Relaxed structures from a DFT study of these cases:
- B on Si's site with added H near the interface of Si4O5N2 on Si(001)
- B on Si's site near the interface of Si4O5N2 on Si(001)

They can include metastable forms and reference structures, such as a clean host or a free molecule. Learned potentials proposed many of the starting structures, and made any amorphous part.

A periodic cell (BH7N22O54Si153, charge +2), relaxed in HSE06:
237
Lattice="11.5491 0 0 0 11.5491 0 -0.5436 -0.5228 28.8671" pbc="T T T"
O 10.919 7.282 0.154
O 3.304 11.317 0.34
O 0.397 11.351 0.326
Si 10.306 11.416 0.519
Si 9.305 3.829 0.573
O 5.16 6.031 0.613
Si 4.943 11.245 0.634
Si 2.201 3.563 0.668
Si 4.578 7.537 0.678
Si 5.187 3.29 0.834
Si 9.48 7.441 0.996
Si 2.277 7.585 1.04
Si 1.849 11.35 1.136
Si 9.567 1.785 1.829
O 5.55 8.074 1.868
Si 1.799 5.523 2.042
Si 9.557 9.573 1.968
Si 5.481 1.458 2.14
Si 5.471 5.238 2.051
Si 1.845 1.827 2.245
Si 9.384 5.511 2.227
Si 5.531 9.665 2.304
Si 1.818 9.424 2.397
Si 7.582 1.719 3.268
Si 11.357 1.859 3.424
Si 7.395 5.601 3.421
Si 11.403 5.556 3.436
Si 7.619 9.651 3.396
Si 3.65 5.561 3.52
Si 11.336 9.455 3.528
Si 3.7 1.723 3.644
Si 3.687 9.571 3.757
Si 7.494 3.647 4.738
Si 7.496 7.608 4.705
Si 7.58 -0.066 4.824
Si 11.351 7.495 4.818
Si 11.356 11.45 4.797
Si 3.698 3.686 4.925
Si 11.373 3.703 4.87
Si 3.694 7.514 4.882
Si 3.64 11.452 5.071
Si 9.401 7.53 6.136
Si 9.467 -0.103 6.206
Si 1.741 3.685 6.242
Si 5.643 3.675 6.221
Si 9.406 3.701 6.169
Si 1.73 7.534 6.189
Si 5.638 7.554 6.185
Si 5.66 11.428 6.235
Si 1.66 -0.11 6.266
Si 9.407 5.632 7.543
Si 1.7 9.473 7.537
Si 9.434 9.471 7.51
Si 1.714 1.788 7.623
Si 5.625 1.775 7.604
Si 9.437 1.8 7.583
Si 1.737 5.631 7.581
Si 5.642 5.629 7.555
Si 5.613 9.475 7.554
Si 3.675 1.762 8.924
Si 3.691 5.639 8.915
Si 11.343 5.639 8.922
Si 3.641 9.494 8.867
Si 7.53 9.473 8.913
Si 11.345 9.484 8.9
Si 7.525 1.778 8.97
Si 11.348 1.789 8.963
Si 7.523 5.636 8.955
Si -0.194 -0.161 10.3
Si 3.652 -0.167 10.271
Si 7.51 -0.172 10.303
Si -0.192 3.711 10.294
Si 3.682 3.689 10.264
Si 7.51 3.712 10.309
Si -0.189 7.59 10.273
Si 3.649 7.599 10.255
Si 7.514 7.572 10.305
Si 5.558 -0.177 11.645
Si 1.758 3.669 11.621
Si 9.437 3.683 11.643
Si 1.733 7.567 11.65
Si 9.457 7.604 11.641
Si 5.555 7.653 11.631
Si 1.749 -0.17 11.661
Si 9.432 -0.162 11.663
Si 5.576 3.719 11.66
Si 9.492 5.642 12.909
Si 5.477 5.718 12.924
Si 5.582 1.746 12.975
Si 1.734 1.759 13.023
Si 9.405 1.758 13.017
Si 1.744 5.59 12.955
Si 1.788 9.475 13.063
Si 5.594 9.524 13.118
Si 9.416 9.499 13.07
Si 7.494 5.812 14.062
Si -0.164 5.477 14.313
Si -0.219 1.688 14.368
Si 7.47 1.74 14.376
Si 3.687 1.789 14.354
Si 3.593 5.712 14.398
Si -0.172 9.426 14.367
Si 3.679 9.455 14.525
Si 7.534 9.64 14.52
Si 7.288 3.883 15.275
Si -0.033 7.418 15.593
Si 7.449 7.577 15.623
Si 3.666 3.736 15.704
Si -0.22 -0.225 15.784
Si 3.745 -0.079 15.786
Si 11.186 3.56 15.781
Si 7.61 0.005 16.049
Si 3.551 7.527 15.98
Si 9.006 3.865 16.745
Si 9.465 7.066 16.691
Si 5.607 4.458 16.823
B 1.622 7.648 16.833
Si 1.74 0.096 16.987
H 1.695 1.719 16.959
Si 1.706 3.384 16.952
Si 5.676 6.824 16.991
Si 5.577 -0.008 17.298
N 9.269 5.454 17.403
Si 9.664 -0.037 17.474
O 8.287 2.774 17.789
O 1.297 8.017 18.094
O 5.373 10.132 18.174
H 10.947 7.83 18.32
N 5.632 1.361 18.426
O 6.034 3.963 18.359
N 9.941 7.648 18.441
O 9.502 10.2 18.439
O 10.236 1.1 18.54
O 1.963 3.617 18.534
O 6.26 6.96 18.527
Si 6.884 2.603 18.616
Si 9.707 5.938 18.948
Si 1.853 -0.038 19.367
O 11.139 5.402 19.428
O 3.415 8.672 19.442
Si 9.371 8.985 19.483
Si 4.436 9.945 19.502
N 3.562 -0.106 19.583
Si 1.823 8.414 19.619
Si 4.546 1.314 19.805
N 1.043 1.468 19.942
Si 7.113 7.038 19.902
Si 10.86 1.306 20.044
N 7.795 8.646 19.985
N 1.19 9.998 20.024
O 7.402 2.3 20.103
Si 1.934 3.006 20.061
N 8.501 5.947 20.105
O 1.344 7.102 20.505
N 3.486 2.499 20.591
O 7.55 -0.323 20.789
Si 0.453 5.694 20.785
O 10.396 9.03 20.765
O 5.401 9.669 20.761
O 10.611 -0.027 20.905
O 10.163 2.483 20.904
O 1.348 4.303 20.931
H 6.132 6.813 20.959
Si 6.995 9.73 21.059
Si 7.055 1.169 21.234
Si -0.07 10.2 21.201
N 5.375 1.135 21.337
Si 9.034 5.664 21.739
N 10.777 5.901 22
H 2.926 0.481 22.085
Si 3.896 1.579 22.099
O 8.651 4.161 22.174
Si 9.262 2.672 22.273
O 8.007 1.647 22.441
O 8.087 6.72 22.506
O 7.3 9.255 22.573
O 0.596 10.373 22.657
Si 7.216 7.811 23.322
O 5.634 7.429 23.362
O 10.165 2.455 23.576
O 3.972 2.029 23.65
Si 10.973 6.18 23.717
H 1.158 4.637 23.786
O 10.823 7.758 24.067
Si 1.027 10.895 24.177
H 7.08 4.362 24.345
N 0.857 5.454 24.299
O 3.237 8.087 24.337
O 2.524 -0.05 24.37
O 9.622 5.559 24.387
O 0.049 0.553 24.585
Si 4.713 7.506 24.7
Si 3.6 1.038 24.938
N 7.834 7.751 24.907
Si 10.491 1.662 24.953
N 0.892 9.487 25.123
N 7.114 4.955 25.16
Si 8.385 6.088 25.307
O 4.923 0.257 25.43
O 4.617 6.021 25.371
Si 10.919 8.758 25.356
Si 2.208 8.494 25.545
O 9.796 9.908 25.451
O 9.221 0.909 25.605
N 5.383 8.612 25.832
O 11.023 2.769 25.984
Si 1.349 5.538 25.963
Si 7.062 8.831 26.041
N 7.278 10.551 26.036
O 3.049 1.959 26.138
Si 5.744 5.14 26.172
O 1.806 7.067 26.194
Si 8.907 11.01 26.265
O 2.479 4.463 26.381
Si 5.934 -0.088 26.673
O 10.903 7.902 26.715
O 2.966 9.36 26.661
N 5.106 3.675 26.803
N 8.887 6.157 26.921
Si 3.411 3.296 27.023
N 0.006 5.242 27.002
Si 4.459 9.091 27.19
O 6.477 1.295 27.313
Si -0.394 3.605 27.358
O 6.314 6.029 27.413
Si 10.472 6.503 27.422
O 7.474 8.372 27.544
Si 6.076 2.749 27.943
Si 7.646 6.788 27.937
N 5.099 10.531 27.893
O 9.233 11.014 27.852
O 0.717 2.836 28.225
O 4.381 7.89 28.246
O 9.877 3.582 28.308
O 7.428 3.428 28.504
H 1.216 7.293 28.549
N 3.189 3 28.734

A periodic cell (BH7N22O54Si153, charge +1, net moment 1 μB), relaxed in HSE06:
237
Lattice="11.5491 0 0 0 11.5491 0 -0.5436 -0.5228 28.8671" pbc="T T T"
O 10.907 7.282 0.151
O 3.3 11.324 0.337
O 0.394 11.359 0.322
Si 10.302 11.416 0.521
Si 9.297 3.83 0.579
O 5.149 6.033 0.612
Si 4.939 11.248 0.631
Si 2.195 3.565 0.668
Si 4.573 7.542 0.677
Si 5.181 3.291 0.836
Si 9.471 7.448 0.996
Si 2.274 7.595 1.042
Si 1.846 11.358 1.135
Si 9.567 1.788 1.831
O 5.555 8.08 1.858
Si 1.797 5.53 2.04
Si 9.558 9.578 1.973
Si 5.482 1.46 2.139
Si 5.466 5.243 2.051
Si 1.844 1.834 2.247
Si 9.38 5.519 2.228
Si 5.534 9.67 2.3
Si 1.818 9.434 2.398
Si 7.583 1.729 3.27
Si 11.358 1.869 3.426
Si 7.393 5.611 3.423
Si 11.402 5.569 3.434
Si 7.62 9.663 3.398
Si 3.649 5.573 3.518
Si 11.338 9.468 3.533
Si 3.703 1.734 3.642
Si 3.691 9.582 3.752
Si 7.501 3.66 4.741
Si 7.502 7.62 4.707
Si 7.587 -0.053 4.828
Si 11.363 -0.085 4.801
Si 11.357 7.508 4.82
Si 3.704 3.699 4.922
Si 11.381 3.717 4.869
Si 3.701 7.527 4.879
Si 3.647 -0.086 5.067
Si 9.408 7.549 6.141
Si 5.665 -0.104 6.233
Si 9.475 -0.082 6.212
Si 1.752 3.703 6.241
Si 5.648 3.692 6.22
Si 9.417 3.72 6.17
Si 1.74 7.551 6.189
Si 5.644 7.571 6.186
Si 1.672 -0.093 6.266
Si 9.422 5.651 7.546
Si 1.716 9.491 7.537
Si 9.447 9.494 7.515
Si 1.733 1.807 7.62
Si 5.631 1.794 7.6
Si 9.455 1.825 7.589
Si 1.754 5.65 7.58
Si 5.653 5.647 7.555
Si 5.623 9.495 7.553
Si 3.689 1.788 8.931
Si 3.705 5.66 8.919
Si 11.363 5.662 8.922
Si 3.656 9.516 8.87
Si 7.54 9.504 8.913
Si 11.365 9.508 8.901
Si 7.531 1.809 8.961
Si 11.376 1.812 8.966
Si 7.536 5.658 8.952
Si -0.159 -0.137 10.303
Si 3.672 -0.143 10.275
Si 7.529 -0.131 10.296
Si -0.162 3.737 10.294
Si 3.695 3.715 10.274
Si 7.51 3.737 10.309
Si -0.162 7.614 10.273
Si 3.67 7.621 10.259
Si 7.535 7.599 10.293
Si 5.583 -0.12 11.643
Si 9.459 -0.129 11.646
Si 1.781 3.707 11.642
Si 9.453 3.687 11.613
Si 9.477 7.627 11.627
Si 5.584 7.687 11.626
Si 1.782 -0.145 11.678
Si 5.582 3.768 11.681
Si 1.758 7.591 11.659
Si 9.505 5.646 12.859
Si 1.746 1.789 13.035
Si 5.578 1.796 12.997
Si 9.448 1.781 13.009
Si 1.76 5.633 12.987
Si 5.488 5.781 12.953
Si 9.458 9.529 13.041
Si 1.831 9.492 13.081
Si 5.657 9.569 13.091
Si 7.534 5.816 14.046
Si 7.505 1.763 14.345
Si -0.185 5.45 14.289
Si -0.195 1.694 14.395
Si 3.681 1.881 14.388
Si -0.146 9.437 14.361
Si 3.606 5.792 14.455
Si 3.769 9.549 14.507
Si 7.59 9.656 14.504
Si 7.344 3.886 15.267
Si -0.128 7.412 15.494
Si 7.626 7.582 15.587
Si 3.634 3.826 15.749
Si -0.2 -0.241 15.78
Si 3.739 -0.011 15.771
Si -0.288 3.559 15.802
Si 7.658 0.035 16.014
Si 3.867 7.678 16.004
Si 9.07 3.865 16.733
Si 5.651 4.463 16.789
Si 9.559 7.093 16.787
Si 5.895 6.814 16.922
Si 1.735 0.161 16.986
Si 1.685 4.11 17.041
H 1.687 1.654 17.051
Si 5.606 0.059 17.212
H 1.557 5.584 17.206
N 9.311 5.434 17.394
Si 9.684 -0.059 17.47
B 2.799 8.124 17.711
O 8.311 2.771 17.775
O 1.506 7.949 18.047
O 5.422 10.155 18.051
O 6.057 3.967 18.339
N 5.647 1.365 18.412
N 9.851 7.605 18.446
O 9.488 10.2 18.446
O 10.246 1.085 18.54
O 1.992 3.529 18.546
O 6.306 6.965 18.507
Si 6.911 2.61 18.599
Si 9.707 5.969 18.942
O 3.352 8.673 19.018
Si 1.847 -0.059 19.328
Si 4.479 9.967 19.343
Si 9.405 8.911 19.421
N 3.574 -0.139 19.541
O 11.109 5.34 19.456
Si 1.626 8.381 19.647
Si 4.551 1.301 19.78
Si 7.16 7.015 19.883
Si 10.86 1.282 20.042
N 1.044 1.416 19.981
Si 1.927 2.962 20.047
N 7.822 8.619 20.002
O 7.408 2.275 20.093
N 8.493 5.881 20.116
N 1.21 9.971 20.082
O 1.308 7.066 20.541
N 3.479 2.455 20.59
O 5.35 9.546 20.622
O 7.484 -0.373 20.765
Si 0.41 5.615 20.799
O 10.413 8.998 20.754
O 10.583 -0.049 20.906
O 10.166 2.46 20.911
H 6.15 6.797 20.921
O 1.34 4.255 20.954
Si 6.956 9.67 21.011
Si 7.048 1.133 21.208
Si -0.108 10.184 21.221
N 5.371 1.103 21.321
Si 9.005 5.612 21.735
N 10.751 5.85 22.021
H 2.946 0.416 22.079
Si 3.891 1.536 22.078
O 8.629 4.115 22.209
Si 9.252 2.63 22.268
O 8.011 1.585 22.42
O 8.072 6.672 22.527
O 7.185 9.213 22.55
O 0.558 10.37 22.679
Si 7.175 7.769 23.302
O 5.598 7.361 23.37
O 3.954 2 23.631
O 10.15 2.416 23.578
Si 10.952 6.154 23.722
H 1.179 4.653 23.774
O 10.804 7.738 24.065
Si 1.01 10.884 24.189
H 7.057 4.361 24.35
N 0.845 5.444 24.308
O 3.214 8.066 24.342
O 2.51 -0.069 24.378
O 9.615 5.538 24.419
O 0.044 0.54 24.626
Si 4.689 7.482 24.707
Si 3.587 1.026 24.927
N 7.807 7.741 24.892
Si 10.477 1.649 24.963
N 0.875 9.47 25.128
N 7.094 4.95 25.167
Si 8.366 6.084 25.306
Si 10.902 8.742 25.349
O 4.913 0.251 25.425
O 4.588 6.01 25.403
O 9.779 9.893 25.448
O 9.208 0.897 25.62
Si 2.19 8.481 25.552
N 5.363 8.606 25.821
O 11 2.765 25.99
Si 1.337 5.529 25.968
Si 7.043 8.823 26.024
N 7.264 10.543 26.03
O 3.042 1.952 26.129
Si 5.731 5.133 26.185
O 1.795 7.055 26.21
Si 8.894 10.995 26.267
O 2.464 4.45 26.386
Si 5.923 -0.093 26.666
O 10.89 7.893 26.712
O 2.951 9.354 26.661
N 5.096 3.664 26.806
N 8.868 6.159 26.922
Si 3.401 3.284 27.021
N -0.008 5.236 27.005
Si 4.447 9.089 27.183
O 6.467 1.288 27.312
Si -0.406 3.6 27.361
O 6.302 6.02 27.427
Si 10.455 6.497 27.42
O 7.452 8.369 27.531
Si 6.068 2.741 27.946
Si 7.632 6.792 27.939
N 5.088 10.527 27.886
O 9.221 10.993 27.854
O 0.708 2.834 28.226
O 4.374 7.887 28.239
O 9.869 3.584 28.315
O 7.421 3.418 28.505
H 1.211 7.304 28.552
N 3.182 2.993 28.733

A periodic cell (BH7N22O54Si153), relaxed in HSE06:
237
Lattice="11.5491 0 0 0 11.5491 0 -0.5436 -0.5228 28.8671" pbc="T T T"
O 10.918 7.278 0.145
O 3.301 11.318 0.34
O 0.394 11.352 0.325
Si 10.303 11.415 0.519
Si 9.305 3.828 0.567
O 5.154 6.033 0.613
Si 4.941 11.246 0.631
Si 2.2 3.567 0.663
Si 4.575 7.54 0.677
Si 5.183 3.293 0.829
Si 9.48 7.441 0.989
Si 2.275 7.588 1.041
Si 1.847 11.353 1.137
Si 9.567 1.786 1.827
O 5.55 8.076 1.864
Si 1.8 5.525 2.043
Si 9.559 9.57 1.968
Si 5.48 1.461 2.135
Si 5.469 5.239 2.05
Si 1.845 1.832 2.242
Si 9.385 5.512 2.221
Si 5.532 9.667 2.303
Si 1.819 9.427 2.398
Si 7.581 1.722 3.267
Si 11.358 1.862 3.422
Si 7.397 5.602 3.419
Si 11.402 5.558 3.435
Si 7.62 9.652 3.396
Si 3.651 5.564 3.522
Si 11.337 9.456 3.529
Si 3.701 1.726 3.642
Si 3.689 9.573 3.757
Si 7.496 3.65 4.739
Si 7.499 7.608 4.707
Si 7.583 -0.064 4.824
Si 11.353 7.497 4.82
Si 11.36 11.453 4.795
Si 3.7 3.688 4.927
Si 11.376 3.705 4.87
Si 3.697 7.517 4.885
Si 3.643 11.455 5.069
Si 9.404 7.533 6.142
Si 9.472 -0.099 6.204
Si 1.744 3.688 6.245
Si 5.646 3.677 6.224
Si 9.41 3.704 6.17
Si 1.732 7.536 6.194
Si 5.642 7.557 6.189
Si 5.663 11.433 6.235
Si 1.664 -0.107 6.265
Si 9.414 5.633 7.548
Si 1.704 9.478 7.54
Si 9.44 9.479 7.513
Si 1.719 1.79 7.624
Si 5.629 1.778 7.607
Si 9.446 1.803 7.584
Si 1.741 5.633 7.585
Si 5.646 5.631 7.56
Si 5.617 9.482 7.556
Si 3.679 1.765 8.928
Si 3.695 5.641 8.921
Si 11.349 5.64 8.931
Si 3.646 9.499 8.87
Si 7.536 9.487 8.915
Si 11.351 9.49 8.906
Si 7.534 1.781 8.969
Si 11.356 1.791 8.968
Si 7.53 5.638 8.958
Si -0.185 -0.155 10.31
Si 3.655 -0.162 10.279
Si 7.517 -0.159 10.314
Si -0.182 3.71 10.304
Si 3.683 3.689 10.27
Si 7.52 3.71 10.31
Si -0.18 7.595 10.278
Si 3.654 7.604 10.258
Si 7.526 7.583 10.294
Si 1.765 3.67 11.638
Si 9.46 7.612 11.64
Si 5.572 7.666 11.618
Si 1.756 -0.166 11.676
Si 5.561 -0.161 11.655
Si 9.442 -0.151 11.676
Si 5.585 3.715 11.655
Si 9.444 3.681 11.65
Si 1.741 7.57 11.658
Si 9.505 5.648 12.901
Si 5.504 5.725 12.893
Si 1.738 1.759 13.046
Si 5.566 1.759 12.999
Si 9.425 1.765 13.04
Si 1.75 5.597 12.967
Si 1.792 9.477 13.076
Si 5.605 9.53 13.113
Si 9.43 9.504 13.074
Si 7.506 5.807 14.05
Si -0.169 5.486 14.319
Si -0.204 1.69 14.409
Si 7.471 1.737 14.377
Si 3.679 1.799 14.404
Si 3.642 5.712 14.363
Si -0.17 9.416 14.385
Si 3.701 9.455 14.524
Si 7.541 9.63 14.519
Si 7.309 3.879 15.272
Si -0.026 7.42 15.614
Si 7.506 7.56 15.613
Si 3.635 3.776 15.711
Si -0.199 -0.241 15.793
Si 3.729 -0.097 15.8
Si 11.243 3.571 15.802
Si 3.584 7.516 15.944
Si 7.613 -0.001 16.052
Si 9.043 3.869 16.732
Si 5.61 4.467 16.793
Si 9.506 7.105 16.765
B 1.657 7.593 16.823
Si 1.737 0.176 17.002
H 1.702 1.675 16.979
Si 1.696 4.087 17.012
Si 5.711 6.832 16.962
H 1.606 5.597 17.135
Si 5.568 -0.02 17.302
N 9.277 5.44 17.382
Si 9.674 -0.046 17.474
O 8.286 2.769 17.765
O 1.387 8.045 18.059
O 5.36 10.13 18.194
O 6.028 3.96 18.332
N 5.633 1.357 18.426
N 9.774 7.624 18.419
O 9.472 10.218 18.444
O 10.234 1.101 18.541
O 2.009 3.568 18.531
O 6.26 6.98 18.51
Si 6.886 2.607 18.596
Si 9.671 5.995 18.927
Si 1.84 -0.045 19.345
O 11.081 5.382 19.434
Si 9.387 8.93 19.418
O 3.413 8.675 19.516
Si 4.426 9.949 19.53
N 3.553 -0.101 19.602
Si 1.804 8.412 19.59
Si 4.535 1.319 19.796
Si 7.124 7.067 19.88
Si 10.858 1.298 20.044
N 1.034 1.46 19.968
Si 1.919 3.001 20.04
N 7.799 8.665 20.009
N 1.18 9.996 20.021
O 7.396 2.314 20.094
N 8.463 5.922 20.112
O 1.326 7.093 20.485
N 3.473 2.502 20.598
Si 0.428 5.694 20.747
O 10.382 9.018 20.749
O 7.554 -0.305 20.814
O 5.406 9.702 20.789
O 10.599 -0.028 20.918
O 10.148 2.474 20.907
O 1.326 4.302 20.921
H 6.135 6.848 20.938
Si 7.008 9.741 21.062
Si 7.046 1.185 21.225
Si -0.093 10.182 21.17
N 5.369 1.152 21.337
Si 9.018 5.655 21.712
N 10.762 5.896 21.995
H 2.928 0.476 22.098
Si 3.885 1.584 22.083
O 8.653 4.162 22.209
Si 9.252 2.669 22.266
O 7.983 1.666 22.447
O 8.096 6.696 22.545
O 7.297 9.263 22.594
O 0.569 10.353 22.651
Si 7.22 7.811 23.308
O 5.635 7.422 23.368
O 3.957 2.028 23.649
O 10.154 2.438 23.576
H 1.277 4.765 23.702
Si 10.962 6.176 23.693
O 10.798 7.756 24.058
Si 1.014 10.878 24.149
H 7.075 4.378 24.331
N 0.853 5.465 24.293
O 3.232 8.078 24.342
O 2.51 -0.063 24.373
O 9.645 5.551 24.427
O 0.041 0.533 24.594
Si 4.712 7.505 24.694
Si 3.586 1.032 24.921
Si 10.487 1.65 24.942
N 7.825 7.749 24.91
N 0.885 9.475 25.117
N 7.116 4.95 25.161
Si 8.386 6.091 25.299
Si 10.911 8.749 25.341
O 4.911 0.252 25.427
O 4.615 6.021 25.375
Si 2.199 8.487 25.545
O 9.79 9.9 25.46
O 9.218 0.905 25.615
N 5.375 8.613 25.831
Si 1.343 5.536 25.949
O 11.023 2.751 25.984
Si 7.056 8.827 26.035
N 7.272 10.549 26.038
O 3.048 1.95 26.136
Si 5.746 5.14 26.167
O 1.811 7.06 26.21
Si 8.902 11.005 26.264
O 2.474 4.458 26.373
Si 5.924 -0.091 26.663
O 10.901 7.895 26.705
O 2.957 9.356 26.662
N 5.102 3.674 26.798
N 8.877 6.158 26.922
Si 3.406 3.291 27.011
N 0 5.237 26.99
Si 4.451 9.091 27.184
O 6.467 1.292 27.31
Si -0.398 3.6 27.345
O 6.309 6.022 27.419
Si 10.465 6.499 27.41
O 7.459 8.372 27.545
Si 6.07 2.748 27.936
Si 7.64 6.79 27.934
N 5.091 10.531 27.89
O 9.225 11.007 27.855
O 0.71 2.84 28.226
O 4.377 7.892 28.245
O 9.872 3.579 28.297
O 7.424 3.42 28.501
H 1.214 7.294 28.55
N 3.185 3.003 28.726
